uncoated wurtzite-phase ZnO (10-10), ordered monolayer of the thiol C2H6S (R-SH → RS* + H*, R = ethyl, H* on a surface anion); r2SCAN+rVV10 on rev-vdW-DF2 geometries (remark: this kind of calculation missed its lab check); packing density with the lowest energy per molecule among 2.98, 3.98 and 4.47 2.98 molecules/nm²
pristine (101) face of TiO2 in the anatase structure, ordered monolayer of the phosphonic acid C11H26NO3P (R-PO(OH)2 → RPO3H* + H*, R = 11-aminoundecyl, H* on a surface anion); optB88-vdW on rev-vdW-DF2 geometries (remark: this kind of calculation missed its lab check; at one density or more, protons moved, so the layer isn't quite the equation's product); packing density with the lowest energy per molecule among 2.58, 3.45 and 5.17 2.58 molecules/nm²
clean NiAl(110) surface, ordered monolayer of the phosphonic acid C11H25O3P (R-PO(OH)2 → RPO3H* + ½ H2, R = undecyl); r2SCAN+rVV10 on rev-vdW-DF2 geometries (remark: this kind of calculation missed its lab check); molecular surface concentration (3.46 or 4.33, whichever has the lower energy per molecule) 4.33 molecules/nm²
clean RuAl(110) surface, ordered monolayer of the phosphonic acid C11H26NO3P (R-PO(OH)2 → RPO3H* + ½ H2, R = 11-aminoundecyl); rev-vdW-DF2 (remark: this kind of calculation missed its lab check; r2SCAN+rVV10's magnetism here may be an artefact); molecular surface concentration (3.19 or 3.99, whichever has the lower energy per molecule) 3.19 molecules/nm²